Simulation summary

ωB97X-D3(BJ) predicts that the gas-phase ligand-exchange reaction ZrCl₄ + Si₂H₆ → ZrHCl₃ + SiH₃SiH₂Cl has an entropy of activation at 298 K and 1 bar (singlet pathway, from separated reactants) of -161.6 J/(mol K) and a ΔE_ZPE (singlet TS minus separated reactants) of 6.4 kJ mol⁻¹.
ωB97X-D3(BJ) predicts that the protonolysis reaction Pt(CH₂CHCH₂)₂(g) + HCOOH(g) → Pt(CH₂CHCH₂)(HCOO)(g) + CH₃CHCH₂(g) has an entropy of activation at 298 K and 1 bar (singlet pathway, from separated reactants) of -164.0 J/(mol K) and a ΔE_ZPE (singlet TS minus separated reactants) of -9.3 kJ mol⁻¹.
ωB97X-D3(BJ) predicts that the protonolysis reaction MoOF₄(g) + HI(g) → MoOF₃I(g) + HF(g) has an entropy of activation at 298 K and 1 bar (singlet pathway, from separated reactants) of -141.6 J/(mol K) and a ΔE_ZPE (singlet TS minus separated reactants) of 0.5 kJ mol⁻¹.
ωB97X-D3(BJ) predicts that the gas-phase ligand-exchange reaction NbBr₅ + Si₂H₆ → NbHBr₄ + SiH₃SiH₂Br has an entropy of activation at 298 K and 1 bar (singlet pathway, from separated reactants) of -165.4 J/(mol K) and a ΔE_ZPE (singlet TS minus separated reactants) of 5.5 kJ mol⁻¹.